{"formula": "Ca2Pd4SnSb3", "sg": "No. 115", "xc": "r2SCAN meta-GGA", "remark": "metallic, and in good metals electrons carry most of the heat", "Pugh's ratio B/G": 5.13, "longitudinal sound velocity [km s⁻¹]": 3.83, "speed of sound (transverse waves) [km s⁻¹]": 1.51, "vm [km s⁻¹]": 1.71, "Debye temperature (ΘD) [K]": 180, "minimal lattice thermal conductivity (k_min) [W m⁻¹ K⁻¹]": 0.48}
{"formula": "WO3N2H4", "sg": "No. 154", "xc": "r²SCAN+U+rVV10", "Pugh's ratio B/G": 1.68, "longitudinal sound velocity [km s⁻¹]": 3.70, "speed of sound (transverse waves) [km s⁻¹]": 2.13, "vm [km s⁻¹]": 2.37, "Debye temperature (ΘD) [K]": 342, "minimal lattice thermal conductivity (k_min) [W m⁻¹ K⁻¹]": 1.0}
{"formula": "YAg2Ga", "sg": "No. 194", "xc": "r2SCAN meta-GGA", "remark": "metallic, and in good metals electrons carry most of the heat", "Pugh's ratio B/G": 2.91, "longitudinal sound velocity [km s⁻¹]": 4.10, "speed of sound (transverse waves) [km s⁻¹]": 1.99, "vm [km s⁻¹]": 2.23, "Debye temperature (ΘD) [K]": 244, "minimal lattice thermal conductivity (k_min) [W m⁻¹ K⁻¹]": 0.60}
{"formula": "LaMgNiIn3", "sg": "No. 51", "xc": "r2SCAN meta-GGA", "remark": "metallic, and in good metals electrons carry most of the heat", "Pugh's ratio B/G": 1.63, "longitudinal sound velocity [km s⁻¹]": 4.22, "speed of sound (transverse waves) [km s⁻¹]": 2.45, "vm [km s⁻¹]": 2.72, "Debye temperature (ΘD) [K]": 288, "minimal lattice thermal conductivity (k_min) [W m⁻¹ K⁻¹]": 0.64}
{"formula": "Ba3SrAu", "sg": "Cm", "xc": "r2SCAN meta-GGA", "remark": "metallic, and in good metals electrons carry most of the heat", "Pugh's ratio B/G": 1.81, "longitudinal sound velocity [km s⁻¹]": 2.16, "speed of sound (transverse waves) [km s⁻¹]": 1.22, "vm [km s⁻¹]": 1.35, "Debye temperature (ΘD) [K]": 109, "minimal lattice thermal conductivity (k_min) [W m⁻¹ K⁻¹]": 0.19}
{"formula": "MnGaCr4S8", "sg": "No. 216", "xc": "r2SCAN meta-GGA", "remark": "metallic, and in good metals electrons carry most of the heat", "Pugh's ratio B/G": 2.16, "longitudinal sound velocity [km s⁻¹]": 5.97, "speed of sound (transverse waves) [km s⁻¹]": 3.20, "vm [km s⁻¹]": 3.57, "Debye temperature (ΘD) [K]": 404, "minimal lattice thermal conductivity (k_min) [W m⁻¹ K⁻¹]": 1.0}
{"formula": "Ta2Ni3Pt2", "sg": "No. 12", "xc": "r2SCAN meta-GGA", "remark": "metallic, and in good metals electrons carry most of the heat", "Pugh's ratio B/G": 2.90, "longitudinal sound velocity [km s⁻¹]": 4.83, "speed of sound (transverse waves) [km s⁻¹]": 2.35, "vm [km s⁻¹]": 2.64, "Debye temperature (ΘD) [K]": 328, "minimal lattice thermal conductivity (k_min) [W m⁻¹ K⁻¹]": 0.92}
{"formula": "Y3Rh9Sn3P2", "sg": "No. 189", "xc": "r2SCAN meta-GGA", "remark": "metallic, and in good metals electrons carry most of the heat", "Pugh's ratio B/G": 2.35, "longitudinal sound velocity [km s⁻¹]": 5.30, "speed of sound (transverse waves) [km s⁻¹]": 2.76, "vm [km s⁻¹]": 3.09, "Debye temperature (ΘD) [K]": 359, "minimal lattice thermal conductivity (k_min) [W m⁻¹ K⁻¹]": 0.92}